Calculated properties

Formula; Space group; Case; Method; Result
Y2ScNi9; No. 166; under 3 GPa; PBEsol; "lattice constant a 4.797 Å; c 23.88 Å; density ρ 7.860 g/cm3; mean nearest-neighbour distance 2.480 Å; d_min(Ni–first shell) 2.377 Å; longest center-to-vertex distance in the Ni coordination polyhedron 3.083 Å"
TiSn3S8; No. 156; -1% uniaxial strain parallel to [1-100]; r2SCAN+D3(BJ); "lattice constant a 3.579 Å; c 23.69 Å; density ρ 4.148 g/cm3; mean nearest-neighbour distance 2.519 Å; d_min(Ti–first shell) 2.453 Å; longest center-to-vertex distance in the Ti coordination polyhedron 2.468 Å"
Fe2Pd3Pt2Ni; No. 38; -1.5% uniaxial strain parallel to [010]; PBEsol; "lattice constant a 2.686 Å; b lattice parameter 5.293 Å; c 15.12 Å; density ρ 13.60 g/cm3; mean nearest-neighbour distance 2.573 Å; d_min(Fe–first shell) 2.520 Å"
PdAu4Ag3; I4/mmm; +1.2% biaxial strain in the (001) plane; r2SCAN; "lattice constant a 4.138 Å; c 15.99 Å; density ρ 14.77 g/cm3; mean nearest-neighbour distance 2.867 Å; d_min(Au–first shell) 2.858 Å; longest center-to-vertex distance in the Au coordination polyhedron 2.926 Å"